According to DFT-HSE06, AgTi3S6(11-20) (R-3, no. 148) (thickness t = 5.8 Å) (remark: doubtful) has a calculated smallest direct gap of 0.203 eV.

According to DFT-r2SCAN, a (010) slab of La2OS2 (thickness ≈ 8 Å, indices referred to the ordered cell) has a calculated smallest direct gap of 2.514 eV.

According to DFT-PBEsol, In5PAs3Sb(010) (Imm2, no. 44) (thickness t = 8.7 Å) has a calculated smallest direct gap of 0.681 eV.

According to DFT-PBEsol, Al2Ga3P4Sb (R3m, no. 160) (remark: doubtful: the gap is so narrow that the bands may be crossed or inverted) has a calculated smallest direct gap of 0.016 eV.

At the DFT-HSE06 level, the (100) surface of CsRb4F5 (C2/m) (17.4 Å film) shows a calculated smallest direct gap of 5.509 eV.

According to DFT-r2SCAN, the (10-11) surface of MgAgCl3 (R-3) (10.7 Å film) has a calculated smallest direct gap of 3.727 eV.

According to DFT-HSE06, CdAs2 (P41212, no. 92) has a calculated smallest direct gap of 1.501 eV.

According to DFT-HSE06, a (111) slab of PtFr2I6 (about 13 Å thick, orientation given in the ordered crystal's axes, with cesium in place of the outermost francium) has a calculated smallest direct gap of 1.599 eV.

At the HISS level, a (010) film of AcLaS4 (about 8 Å thick (on the ordered crystal's own axes)) shows a calculated smallest direct gap of 3.023 eV.

According to DFT-HSE06, BiAgF4(110) (I41md, no. 109) (thickness t = 10.8 Å) has a calculated smallest direct gap of 4.706 eV.

At the HSEsol level, CdPbOCl2(010) (P21/c, no. 14) (thickness t = 6.0 Å) shows a calculated smallest direct gap of 4.665 eV.

At the HSE12 level, an isolated sheet of Zr2Hf3SSe9 (Cm, no. 8) (layer count 1) shows a calculated smallest direct gap of 1.553 eV.

According to DFT-HSE06, YbCsI3(001) (Pnma, no. 62) (thickness t = 16.6 Å) (remark: 4f levels left out) has a calculated smallest direct gap of 4.727 eV.

At the PBEsol+D3(BJ) level, ZnLiNaSe2(110) (C2/m, no. 12) (thickness t = 7.6 Å) shows a calculated smallest direct gap of 2.265 eV.

At the MS1 level, the (010) surface of SnBiSe3 (P21/m) (8.1 Å film) shows a calculated smallest direct gap of 1.187 eV.

According to HISS, IrSF (P3m1, no. 156) has a calculated smallest direct gap of 3.778 eV.